Q: What does HSE give for F2 I1 Na1 O2(010) surface [Cmcm, #63] (top layer 2 O, then IF2, from the bulk band edges)?
A: The ionisation energy is 9.1 eV.

Q: What does PBE0 give for C on Si's site in alpha-quartz SiO2 [P3221] (remark: some electrons of C_Si(-2) may be the host's own; the host may rearrange around C_Si(-2))?
A: The ε(-2/0) − Ev is 8.01 eV.